Simulation summary

| Formula | Symmetry | System | Method | Remark | Result |
|---|---|---|---|---|---|
| Ge(100)-(2×1), with one H on each dimer atom | - | ordered monolayer of the alkene C20H40 (Ge-H* + R-CH=CH2 → Ge-CH2CH2R*, R = octadecyl), 3.13 molecules per nm², 1 per cell | rev-vdW-DF2 | this kind of calculation missed its lab check; such changes were mostly too negative | work function shift relative to the uncoated surface, from the vacuum potential step in the absence of band bending -0.68 eV |
| bare Cu(100) substrate | - | ordered monolayer of the phosphonic acid C10H6F17O3P (R-PO(OH)2 → RPO3H* + ½ H2, R = 1H,1H,2H,2H-perfluorodecyl), 2.63 molecules per nm², 1 per cell | BEEF-vdW on rev-vdW-DF2 geometries | this kind of calculation missed its lab check; such changes were mostly too negative | work-function modification Δϕ due to the coating 0.42 eV |
| wurtzite AlN | P63mc | Li on Al's site next to O on N's site, in its lowest form at each charge | DD-r²SCAN | not checked against measurements | relaxation volume in charge state -1 with the Fermi level at the valence band maximum 1.4 Å³; relaxation volume ΔV_rel of the -1 charge state, Fermi energy at the conduction band edge -5.6 Å³; strain derivative of the defect formation energy, dE_f/dε, for biaxial tension in the (001) plane, q = -1, EF at the VBM -160 meV/%; rate of change of the formation energy with uniaxial-stress tensile strain along [100], q = -1, Fermi energy at the valence band edge, lowest value over orientations -62 meV/%; maximum strain derivative of the defect formation energy over orientations, uniaxial tension along [100], charge state -1, Fermi level at the VBM -47 meV/% |
| interstitial O at the coincidence interface of tetragonal MoSi2(110) with TiN(001) | - | one solute atom per 1.06 nm², matched at 6:12 surface cells, rotated by 1.7°, TiN strained by 2.7% and -3.8% | RPBE | the same calculation in r2SCAN missed its lab check; an idealized interface, with no sites tried inside the TiN | Rice-Wang change in work of separation per solute atom, solute on the TiN fracture surface (negative if embrittling) -1.15 eV |
| gas-phase dissociative electron attachment e⁻ + SiMe(OSiH3) → Si(OSiH3) + CH3⁻ | - | - | PBE0-D3(BJ)//ωB97X-D3(BJ) | not checked against measurements | thermochemical onset at 0 K 3.14 eV |
| gaseous RhHF2 | - | name: difluorohydridorhodium | ωB97M-V without VV10//ωB97X-D3(BJ) | - | total dipole moment 0.32 D |
| the reaction Mo(NH)(PF3)2* → Mo(PF3)2* + NH* on Mo/N-terminated β-Mo2N(001) | - | - | r²SCAN+rVV10//rev-vdW-DF2 | the same calculation in rev-vdW-DF2 missed its lab check | forward activation barrier from the adsorbed reactant 0.53 eV |
| amorphous indium-gallium oxide (1:1 In:Ga) | - | Ga atom (bonded to 4 O; 3.58 Å from the defect) at an O vacancy holding one H (charge +1; as H on metal; the missing O was bonded to 1 In and 2 Ga; nearest metals Ga at 1.7 Å, In at 2.2 Å, Ga at 2.8 Å, In at 3.4 Å and Ga at 3.6 Å) | r2SCAN meta-GGA | not checked against measurements; a learned potential made the glass; includes a lasting rearrangement of the glass; without the cell's charged background, about 0.2 eV higher per unit of positive charge; with the core hole its sign may differ | initial-state Ga 1s core-level binding energy shift relative to the Ga average in the defect-free film -0.02 eV; Ga 1s binding energy shift without final-state effects, relative to the same atom in the absence of the defect -0.08 eV |